Calculated properties

1. Ta diffusion along the Σ5 (001) twist grain boundary in fcc Rh: PBEsol (remark: the same calculation in r2SCAN missed its lab check; may depend on the cell's width) migration activation energy E_m of interstitial(cy) Ta parallel to [310] 1.21 eV, migration activation energy E_m of interstitial(cy) Ta parallel to [-130] 1.23 eV